Simulation summary

1. interstitial boron at the coincidence interface of NiAl(110) and wurtzite AlN(000-1) with N termination, areal solute density 1/0.93 nm⁻², commensurate 8:11 surface cells, θ = 12.4°, ε(AlN) = 3.7%, -2.7%: r2SCAN (remark: not checked against measurements; an idealized interface, with no sites tried inside the AlN; the fracture surfaces are metastable; the conductor would break within itself first) free-surface segregation energy from an interstitial site in bulk NiAl (negative if bound), solute on the NiAl fracture surface -3.16 eV